crystal	symmetry	system	functional	remark	result	observed
monoclinic zinc tungstate	-	uniaxial strain ε = +2% along [001]	HSE	-	theoretical minimum direct energy gap 4.464 eV; strain energy 2.887 meV/atom; uniaxial stress (tension positive) 4.157 GPa	-
Mg-Zr-Co compound MgZrCo2	Fm-3m	-	PET-OMat-S (machine-learned potential)	-	lowest zone-center optical phonon frequency (negative if imaginary) 184.4 cm⁻¹	-
thortveitite-type In2Ge2O7	C2/m	-3.6% biaxial strain in the (100) plane	HSE	-	theoretical minimum direct energy gap 4.012 eV; strain energy 22.32 meV/atom; mean in-plane stress (negative in compression) -7.463 GPa	unstrained In2Ge2O7 (C2/m): band gap 4.43 eV
rubidium sodium chromium iodide (Rb2NaCrI6)	P-3m1	-	SevenNet-l3i5 (machine-learned potential)	-	second-order elastic constant C44 1.43 GPa; VRH Poisson's ratio 0.284	-
Lu2ScAlO6	C2/m	+3% uniaxial strain along [010]	r²SCAN	-	length of lattice vector a 9.239 Å; b-axis length 5.526 Å; c 5.268 Å; mass per unit volume 7.647 g/cm3; avg. NN distance r_NN 1.981 Å; shortest Lu–neighbor distance in the first coordination shell 2.154 Å	-
ordered Na0.75Li0.25Se	Amm2	-	r²SCAN	-	ΔE_f -0.91 eV atom⁻¹	-
V2Sn2S3Se5	P3m1	spins ferromagnetic	HSEsol	-	theoretical E_gap 0.00 eV	-
H4Pb2CuO4I2	P4mm	-	HSE	-	theoretical E_gap 2.62 eV	-
BeCd2SSe2	Cm	-	r²SCAN	-	bulk modulus B_0 62 GPa	-
Ga5AlAs4Sb2	P3m1	-	r²SCAN	-	atomic volume 24.8 Å³ per atom	-
Nd2MnReSn2	P-4m2	at 4.5 GPa	r²SCAN	doubtful: the cell isn't fully relaxed	theoretical E_gap 0.00 eV	-
In2AlAs2Sb	P-3m1	-1.5% biaxial strain in the (0001) plane, other dimensions held	r²SCAN	-	avg. NN distance r_NN 2.763 Å; shortest Al–neighbor distance in the first coordination shell 2.651 Å; longest Al–neighbour distance in the first coordination sphere 2.651 Å	-
ordered Sn0.625Si0.375	P-4m2	-	MN15-L	-	DOS within ~0.2 eV of E_F 0.062 states/eV per atom	-
V-Nb compound V9Nb2	C2/m	pressure: 3 GPa	r²SCAN	-	length of lattice vector a 14.28 Å; b-axis length 4.251 Å; c 5.062 Å; mass per unit volume 6.963 g/cm3; avg. NN distance r_NN 2.575 Å; shortest Nb–neighbor distance in the first coordination shell 2.639 Å	-
CaMnTeSO8	P3m1	at the lattice parameters of CaMgTeSO8	DD-r²SCANH	-	net magnetization 0.42 μB/atom	-
Fe-Pt-Pd-Ni compound FePtPdNi	Pmm2	-	EAM (force field)	-	shear modulus (VRH average) 55.19 GPa; E_VRH 151.5 GPa; VRH Poisson's ratio 0.372; longitudinal sound speed in the polycrystalline material 4.494 km/s; polycrystalline transverse sound velocity 2.026 km/s; Debye temperature (elastic) 290.5 K	-
manganese carbide (Mn5C2)	C2/c	-	HSE	-	theoretical E_gap 0.00 eV	-
Mg2CuGaSe4	Aem2	-	LDA	-	theoretical E_gap 0.59 eV	-
Y-Au-Zn-Al compound Y3AuZn2Al3	P-62m	-	HSE	-	DOS within ~0.2 eV of E_F 0.357 states/eV per atom	-
Mn2Ga2Si	P-3m1	no spin	vdW-DF2	-	DOS within ~0.4 eV of E_F 1.277 states/eV per atom	-
Li2KAsI6	R-3	-	LDA	-	theoretical E_gap 2.55 eV	-
Sc-Pd compound ScPd	Cmmm	-	HSE	-	DOS within ~0.4 eV of E_F 0.486 states/eV per atom	-
Ni-Au-Pd-Al compound NiAuPd3Al	P-6m2	-	HSE	doubtful: it includes the strain energy of another functional's geometry	ΔE_f -0.34 eV atom⁻¹	-
Y-Pd-Mn compound YPdMn	Pmma	-	r²SCAN	not the ground state; doubtful	DOS within ~0.2 eV of E_F 0.641 states/eV per atom; shear modulus (VRH average) 35.04 GPa; E_VRH 95.01 GPa; VRH Poisson's ratio 0.356; longitudinal sound speed in the polycrystalline material 4.630 km/s; polycrystalline transverse sound velocity 2.191 km/s	-